| Compound | Case | Functional | Product bond length r(Al–N) for the newly formed bond [angstrom] |
|---|---|---|---|
| β-phase Si₃N₄(0001) at coverages of 6.0 NH₂ nm⁻² and 6.0 NH nm⁻² | reaction N-H* + AlHMe2 → N-AlMe2* + H2 (first ligand exchange), computational cell spanning 1.50 nm^2 | r2SCAN+rVV10 | 1.78 |